When AlGaN2 [Pca21] (2 + 2 superlattice) is calculated with DFT-PBE, the ρ is 4.621 g/cm3, the average distance from each atom to its closest neighbor is 1.916 Å, the cell parameter a is 5.495 Å, the b is 6.347 Å, the c is 5.140 Å and the average nearest-neighbor distance around Ga (CN = 4) is 1.970 Å.
When a two-dimensional crystal of TiSe2 (parallel bilayer, Se-on-Ti stacking) is calculated with WC (remark: doubtful), the valence band maximum below the vacuum level is 6.00 eV.
We ran DFT-PBE on CoNiCu2 [P3m1] and found that its net magnetic moment μ is 0.54 μB per atom.
When a two-dimensional crystal of HfSeTe is calculated with optB88-vdW (remark: doubtful: it includes the strain energy of another functional's geometry), the formation energy per atom is -1.01 eV atom⁻¹.
When trigonal IrNiPtCu3 [P3m1, No. 156] ((2+2) SL) is calculated with DFT-PBE, the formation energy per atom is 0.05 eV atom⁻¹.
We ran DFT-r2SCAN on Hf4CN3 [C2/m] and found that its ρ is 13.59 g/cm3, its average distance from each atom to its closest neighbor is 2.255 Å, its cell parameter a is 10.65 Å, its b is 3.212 Å, its c is 5.566 Å and its lattice parameter β (conventional cell) is 99.96 deg.
We ran HSE06@PBE on a two-dimensional crystal of WSSe (2L, θ = 180°, S atop W) (remark: doubtful) and found that its EA is 2.98 eV.
We ran DFT-PBEsol on ScInB2N4 [P3m1] (2 + 2 superlattice) and found that its directionally averaged hole effective mass (harmonic mean) is 0.784 m₀.
When a sheet of SnTe2 (two layers, parallel, Te over Te) is calculated with RPBE+D3, the adhesion energy between the two layers is 0.164 J/m^2.
When tetragonal Fe2CuNi [P4/mmm, No. 123] is calculated with DFT-PBE, the ρ is 8.339 g/cm3, the average distance from each atom to its closest neighbor is 2.518 Å, the cell parameter a is 2.522 Å, the c is 7.322 Å and the average nearest-neighbor distance around Cu (CN = 12) is 2.571 Å.
We ran rev-vdW-DF2 on trigonal Sn4S3Se4Te [P3m1, No. 156] and found that its computed band gap Eg is 0.00 eV.
When orthorhombic Fe2Pt4CuNi [Pmma, No. 51] ((2+2) SL) is calculated with DFT-PBE, the net magnetic moment μ is 1.09 μB per atom.
We ran DFT (LDA) on orthorhombic ZrTiMo2N4 [Pmm2, No. 25] ((2+2) SL) and found that its mean atomic volume is 10.0 Å³/atom.
When Sr2ZrSnO6 [P4/mmm] is calculated with DFT (LDA) (remark: doubtful: it includes the strain energy of another functional's geometry), the formation energy per atom is -3.10 eV atom⁻¹.
We ran PBE+D3(BJ) on a two-dimensional crystal of InGaTe2 (2L, θ = 180°, Te-over-hollow registry) and found that its adhesion energy between the two layers is 0.314 J/m^2.
We ran DFT-HSE06 on a two-dimensional crystal of MoTe2 (2L, θ = 180°, Te atop Mo) and found that its EA is 3.74 eV.
We ran DFT-HSE06 on a two-dimensional crystal of Sb2Se2Te (2L, θ = 180°, Se atop Te) and found that its computed band gap Eg is 0.54 eV.
We ran DFT-PBEsol on trigonal Ti2MoWSe2S2 [P3m1, No. 156] ((2+2) SL) and found that its D(E) averaged from about 0.4 eV below to about 0.4 eV above EF is 0.687 states/eV per atom.
When monoclinic OsAsP [P2/m, No. 10] ((1+1) SL) is calculated with DFT-PBEsol, the formation energy per atom is -0.38 eV atom⁻¹.
When hexagonal WAs [P63mc, No. 186] is calculated with DFT-PBE, the cell parameter a is 3.023 Å, the c is 8.856 Å, the ρ is 12.26 g/cm3, the average distance from each atom to its closest neighbor is 2.557 Å and the average nearest-neighbor distance around W (CN = 4) is 2.557 Å.
When hexagonal WMoSe4 [P-6m2, No. 187] is calculated with PBE+D3(BJ), the cell parameter a is 3.279 Å, the c is 12.76 Å, the ρ is 8.325 g/cm3, the average distance from each atom to its closest neighbor is 2.532 Å and the average nearest-neighbor distance around Se (CN = 3) is 2.532 Å.
We ran DFT-r2SCAN on A15 Mo3Al [Pm-3n] and found that its D(E) averaged from about 0.4 eV below to about 0.4 eV above EF is 0.408 states/eV per atom.
When InGaPAs [Pm] (1 + 1 superlattice) is calculated with DFT-PBE, the average nearest-neighbor distance around In (CN = 4) is 2.603 Å and the average nearest-neighbor distance around Ga (CN = 4) is 2.467 Å.
When monoclinic TaNbRe2 [C2/m, No. 12] is calculated with MACE-MPA-0 (machine-learned potential), the compression modulus is 319 GPa.